Simulation summary

| compound | symmetry | theory | net magnetic moment μ [μB/atom] |
|---|---|---|---|
| YNiC2 | Amm2 | r2SCAN | 0.00 |
| Mg2Pd intermetallic | #227 | r2SCAN | 0.00 |
| Pd5ZnS (palladium zinc sulfide) | #123 | r2SCAN | 0.00 |
| CaCd7Te8 (calcium cadmium telluride) | #216 | r2SCAN+rVV10 | 0.00 |
| Hf4N3 (hafnium nitride) | #12 | r2SCAN | 0.00 |
| MnFeGe2 (manganese iron germanide) | #4 | r2SCAN | 1.19 |
| Mg3SeS2 | #9 | HSE06 | 0.00 |
| Ru | #225 | r2SCAN | 0.00 |